{"formula": "cubic MnN2O6", "sg": "Pa-3", "xc": "DFT-PBEsol", "reciprocal of the direction-averaged inverse hole effective mass [m₀]": 3.583, "largest atomic spin magnetic moment [Bohr magnetons]": 4.488}
{"formula": "tetragonal Mg4CdO5", "sg": "I-4m2", "case": "-2.4% biaxial strain in the (001) plane", "xc": "DFT-PBEsol", "remark": "doubtful", "reciprocal of the direction-averaged inverse hole effective mass [m₀]": 1.393}
{"formula": "trigonal W4Se5Te3", "sg": "P3m1", "case": "-1.5% uniaxial strain along [1-100]", "xc": "r²SCAN+rVV10", "reciprocal of the direction-averaged inverse hole effective mass [m₀]": 1.019}
{"formula": "trigonal AlGa2N3", "sg": "P3m1", "case": "at 3 GPa", "xc": "PW91", "reciprocal of the direction-averaged inverse hole effective mass [m₀]": 0.621}
{"formula": "NaCl-type strontium telluride", "xc": "PBEsol+SOC", "reciprocal of the direction-averaged inverse hole effective mass [m₀]": 0.291}
{"formula": "trigonal Ge2Ga2O5", "sg": "P-3m1", "xc": "DFT (LDA)", "reciprocal of the direction-averaged inverse hole effective mass [m₀]": 1.037}
{"formula": "high quartz (silica)", "xc": "DFT-PBE", "remark": "doubtful", "reciprocal of the direction-averaged inverse hole effective mass [m₀]": 2.679}
{"formula": "Pb2ZrTiO6", "sg": "P4/mmm", "case": "at 3 GPa", "xc": "DFT-PBE", "reciprocal of the direction-averaged inverse hole effective mass [m₀]": 0.457}